Formula & System & Functional & Shortest bond length between an C atom of the adsorbate and an Ru atom of the surface [Å] & Shortest bond length between an O atom of the adsorbate and an Ru atom of the surface [Å] & Shortest bond length between an H atom of the adsorbate and an Ru atom of the surface [Å] & Largest change in C-O bond length on adsorption [Å] & Maximum change in C–C bond length upon adsorption [Å] & Largest change in C-H bond length on adsorption [Å] \\
\hline
acetylacetone enol adsorbed on a bare Ru(10-10) slab & intact molecule, surface coverage 1.09 nm^-2 & r2SCAN+rVV10 & 2.14 & 2.03 & 1.93 & 0.127 & 0.122 & 0.068 \\